DFT results

With HSE06, we obtain for SnTi₂O₆ (P3̄1m) an optical dielectric constant of 5.12, a refraction index of 2.26, a birefringence of 0.227, a reflectivity below the band gap of 0.150 and an electronic polarisability of 13.4 Å³ per formula unit.
Calculations on Cs3CdI5 (Pnma) with HSE06 yield an optical dielectric constant of 3.18, a refraction index of 1.78, a birefringence of 0.019, a reflectivity below the band gap of 0.079 and an electronic polarisability of 43.2 Å³ per formula unit.